## Bi–K co-substituted SrHfO$_3$ perovskite, 1 Bi + 1 K on Sr sites in a 8-f.u. cell, lowest arrangement found, stress-free, space group Pm, pseudocubic axes a ≤ b ≤ c
PBEsol results
remark: not checked against measurements; the cell is polar, so this may be a frozen ferroelectric's response; includes local shifts around the defects
ionic polarization calculated from formal charges: 6.0 μC/cm²

## BaTiO$_3$ (perovskite, 8 f.u. cell, 1 Zn in place of Ba), stress-free, space group P4mm, pseudocubic axes a ≤ b ≤ c
PBEsol results
remark: not checked against measurements; the cell is polar, so this may be a frozen ferroelectric's response; includes local shifts around the defects
ionic polarization calculated from formal charges: 38.7 μC/cm²

## rutile TiO$_2$ codoped with 1 Dy_Ti and 1 F_O per 16 f.u., lowest arrangement found, stress-free, space group Cm, the ideal rutile cell's axes a ≤ b
PBEsol results
remark: not checked against measurements; the rutile cell can't hold a distortion that may lower it; the cell is polar, so this may be a frozen ferroelectric's response; undoped rutile TiO2 comes out much too soft; includes local shifts around the defects
ionic polarization calculated from formal charges: 9.7 μC/cm²